Q: What does rev-vdW-DF2//r²SCAN+rVV10 give for the reaction TiCl4 → TiCl3* + Cl* at a full inhibitor layer of acetic acid (bound by AcOH → C2H3O2* + ½ H2; 7.6 per nm²), less one molecule per cell, on bare Ru(0001) (1.57 nm² cell) (remark: not checked against measurements; includes a rearrangement of the surface)?
A: The reaction energy (from the separated reactants to the adsorbed products) is -0.52 eV.